DFT results

Sc2InB2N5 [R-3m]
functional: GGA-PBEsol
directionally averaged hole effective mass (harmonic mean): 0.587 m_e

Hf2ZrO6 [I4/mmm], at 4 GPa
functional: r2SCAN meta-GGA
remark: doubtful
directionally averaged hole effective mass (harmonic mean): 0.708 m_e

Na2HgO2 [I4/mmm], +0.8% biaxial strain in the (001) plane
functional: GLLB-SC
remark: doubtful
directionally averaged hole effective mass (harmonic mean): 2.650 m_e

InAuS3 [Cc], +1.5% biaxial strain in the (001) plane
functional: AM05
remark: doubtful
directionally averaged hole effective mass (harmonic mean): 1.326 m_e

SnSi6C7 [I-4m2], -1% biaxial strain in the (001) plane
functional: GGA-PBE
remark: doubtful
directionally averaged hole effective mass (harmonic mean): 0.773 m_e

In3Ga2AlP6 [Cm]
functional: GGA-PBEsol
directionally averaged hole effective mass (harmonic mean): 0.196 m_e

SbSBr [Pnma], +2.4% biaxial strain in the (100) plane
functional: PBE+D3(BJ)
directionally averaged hole effective mass (harmonic mean): 0.825 m_e
strain energy Es: 4.233 meV/atom
mean in-plane stress σ∥ (positive = tensile): 1.054 GPa

Bi2Sb2Se3STe2 [Cm]
functional: r2SCAN+rVV10
directionally averaged hole effective mass (harmonic mean): 0.164 m_e

ordered Sn0.25Si0.75O2 [C2/m], +4.5% shear strain between [100] and [010]
functional: DFT-LDA
directionally averaged hole effective mass (harmonic mean): 1.426 m_e

ordered GaP0.4As0.6 [I-4m2], +0.5% uniaxial strain along [100]
functional: vdW-DF-C09
directionally averaged hole effective mass (harmonic mean): 0.101 m_e

Ga2AlB3N6 [R3]
functional: r2SCAN+rVV10
directionally averaged hole effective mass (harmonic mean): 1.139 m_e

SiGeN2O [Cc]
functional: GGA-PBE
remark: doubtful
directionally averaged hole effective mass (harmonic mean): 5.601 m_e

Cs2Ag2SiGeO6 [C2]
functional: PBE+D3(BJ)
directionally averaged hole effective mass (harmonic mean): 1.214 m_e

ordered WS0.5Se1.5 [P3m1], -1% uniaxial strain along [1-100]
functional: GFN1-xTB (tight binding)
directionally averaged hole effective mass (harmonic mean): 0.787 m_e
strain energy Es: 1.073 meV/atom
uniaxial stress (+ tensile, − compressive): -1.892 GPa

SrCaSn2O6 [Fm-3m]
functional: r2SCAN meta-GGA
remark: doubtful
directionally averaged hole effective mass (harmonic mean): 1.026 m_e

KBaZrNbO6 [F-43m], +1.6% biaxial strain in the (001) plane, other dimensions held
functional: GGA-PBEsol
remark: doubtful
directionally averaged hole effective mass (harmonic mean): 1.420 m_e

ordered Zr0.5Ti0.5O2 [I-4m2]
functional: GGA-PBE
directionally averaged hole effective mass (harmonic mean): 2.941 m_e

Ca2AsF [P-3m1]
functional: GLLB-SC
remark: doubtful
directionally averaged hole effective mass (harmonic mean): 0.581 m_e

monoclinic zirconia [P21/c], -0.8% biaxial strain in the (100) plane
functional: GGA-PBE
remark: doubtful
directionally averaged hole effective mass (harmonic mean): 2.422 m_e

trigonal selenium [P3221], +2.4% biaxial strain in the (0001) plane
functional: DFT-LDA
directionally averaged hole effective mass (harmonic mean): 0.262 m_e
strain energy Es: 3.599 meV/atom
mean in-plane stress σ∥ (positive = tensile): 0.976 GPa
observed: unstrained Se (trigonal, P3121): hole mass 1.4 m_e (density-of-states)

LuAl3O6 [R3]
functional: GGA-PBE
remark: doubtful
directionally averaged hole effective mass (harmonic mean): 2.296 m_e

Ge3Si11 [Imm2]
functional: GGA-PBE
directionally averaged hole effective mass (harmonic mean): 0.194 m_e

tetragonal barium titanate
functional: GGA-PBEsol
remark: doubtful
directionally averaged hole effective mass (harmonic mean): 1.214 m_e

Sc2InAlN4 [C2/m], +2.4% uniaxial strain along [100], other dimensions held
functional: GGA-PBEsol
remark: doubtful: the k-points may have missed a band edge, or a crossing of bands
directionally averaged hole effective mass (harmonic mean): 0.622 m_e

ScPb2TaO6 [Pmm2], Pmm2 order with 67% unlike pairs
functional: GGA-PBE
remark: doubtful
directionally averaged hole effective mass (harmonic mean): 0.697 m_e

Cs2SnGeI6 [P4/m]
functional: PBE+D3(BJ)
remark: doubtful: the gap is so narrow that the bands may be inverted
directionally averaged hole effective mass (harmonic mean): 0.044 m_e

Li2SnWO6 [R3]
functional: PBEsol+U
directionally averaged hole effective mass (harmonic mean): 3.175 m_e

SnSi5Ge6 [C2], +2% biaxial strain in the (010) plane, other dimensions held
functional: GGA-PBE
remark: doubtful: the gap is so narrow that the bands may be inverted
directionally averaged hole effective mass (harmonic mean): 0.052 m_e

ordered Cd0.5Zn0.5Cl2, 2D form
functional: GGA-PBEsol
remark: doubtful
directionally averaged hole effective mass (harmonic mean): 1.154 m_e

cadmium pyroantimonate [C2/m]
functional: r2SCAN meta-GGA
directionally averaged hole effective mass (harmonic mean): 2.132 m_e

MgLaAlO4 [I4mm]
functional: GGA-PBE
remark: doubtful
directionally averaged hole effective mass (harmonic mean): 1.892 m_e

MgZnO2 [Pmmn]
functional: GGA-PBE
directionally averaged hole effective mass (harmonic mean): 1.353 m_e